DFT results

| Compound | Symmetry | Case | Method | Remark | Result |
|---|---|---|---|---|---|
| tantalum cobalt iridium germanide (Ta4Co3IrGe4) | R3m | - | r2SCAN | doubtful: the average over energy may be far from the value at the Fermi level itself, and can even change the other way | density of states within about 0.4 eV of the Fermi level 0.429 states/eV per atom |
| barium titanium oxide (Ba4Ti3O10) | Fmm2 | point defect H(O) (site 2 of 4), substitution level 1/20 | SevenNet-0+D3(BJ) (machine-learned potential) | - | substitution energy 3.87 eV |
| Ca4LaY3Ir4Zn4 | C2 | - | r2SCAN | - | formation energy -0.54 eV/atom |
| Ti2Ni | I4/mmm | (001) surface, 14.4 Å film | r2SCAN+rVV10 | - | calculated band gap 0.00 eV |
| yttrium scandium aluminum carbide (YSc2AlC) | P4/mmm | point defect Y(Al)^0, 30-atom host supercell | r2SCAN+SOC | - | density of states within about 0.4 eV of the Fermi level 0.534 states/eV per atom |
| Ti-Ta-Ir compound Ti5TaIr2 | P-4m2 | point defect Ti(Ta)^0, 32-atom host supercell | PBEsol | - | density of states within about 0.4 eV of the Fermi level 1.193 states/eV per atom |
| vanadium oxydifluoride | Pnn2 | point defect Cl(O), substitution level 1/8 | HSE06 | - | calculated widest gap near the Fermi level 3.118 eV; calculated gap between filled and empty levels 3.118 eV; net spin moment of the cell 9 μB; largest spin moment on one atom 1.595 μB |
| Ta-Ti-Sn-Pb compound Ta11TiSn2Pb2 | C2 | - | r2SCAN | - | volume 18.8 Å³/atom |
| lead cadmium telluride (Pb4CdTe5) | C2/m | - | DSH | - | calculated widest gap near the Fermi level 0.711 eV; calculated gap between filled and empty levels 0.711 eV |
| Ru-Co-Ni compound Ru2CoNi | R-3m | - | PBEsol | - | formation energy 0.17 eV/atom |
| stannite copper zinc germanium sulfide | - | point defect Cd(Zn), substitution level 1/5 | PBEsol | - | substitution energy 0.40 eV |
| zirconium niobium nitride (ZrNb2N) | P4/nmm | (100) surface, 4.9 Å thin film | PBEsol | - | work function 3.51 eV |
| ZnTiSiO5 | Cc | Sb substituting for Si, 1 in 4 | HSE06 | - | calculated widest gap near the Fermi level 2.217 eV; calculated gap between filled and empty levels 1.579 eV; net spin moment of the cell 1 μB; largest spin moment on one atom 0.153 μB |
| hafnium titanium nickel silicide (HfTiNi2Si2) | R3m | (11-20) surface, 4.0 Å thin film | PBEsol | - | surface energy 2.41 J/m2 |
| magnesium orthogermanate | Pbam | - | PBEsol | - | electron effective mass 0.32 m_e |
| K3H2F | I4/mmm | point defect O(F), substitution level 1/9 | r2SCAN | - | substitution energy 4.13 eV |
| Pt9AlSn2 | P4/mmm | Zn substituting for Pt (site 3 of 4), 1 in 36 | HSE06 | - | substitution energy -0.18 eV |
| ThIrAl | P-62m | (10-10) surface, 18.5 Å film | r2SCAN+D3(BJ) | - | surface energy 1.91 J/m2 |
| Nb-Ru-Cu compound NbRuCu | I4mm | (110) surface, 6.8 Å thin film | PBEsol | - | surface energy 2.21 J/m2 |
| Hf5NbB4 | P4/m | - | SCAN | - | density of states within about 0.4 eV of the Fermi level 0.706 states/eV per atom |
| Ca-Mg-Sn compound CaMgSn6 | P4/mmm | - | HSE06 | - | density of states within about 0.4 eV of the Fermi level 0.397 states/eV per atom |
| zirconium aluminum telluride (Zr6AlTe2) | P31m | point defect Se(Te), substitution level 1/6 | r2SCAN | - | lattice constant a 7.561 Å; lattice constant c 3.968 Å; mean distance from the doped site to its 9 nearest neighbours 2.928 Å; change in volume per atom -1.369 % |
| Ca-Ni-Cu-Ga compound Ca2Ni3CuGa4 | P-4m2 | - | HSE06 | - | density of states within about 0.4 eV of the Fermi level 0.413 states/eV per atom |
| Ta-Ru-In compound TaRu2In | P4/mmm | - | r2SCAN | - | lattice constant a 3.183 Å; lattice constant c 6.349 Å |